{"compound": "AgSc4InS8(110) slab", "space_group": "F-43m", "method": "learned potential, on a structure that it relaxed and DFT didn't", "adsorption energy of CO by a learned potential, on a structure that it relaxed and DFT didn't [eV]": -0.68}
{"compound": "AgCuZnBr4(010) slab", "space_group": "Pc", "method": "learned potential, on a structure that it relaxed and DFT didn't", "adsorption energy of CO by a learned potential, on a structure that it relaxed and DFT didn't [eV]": -0.64}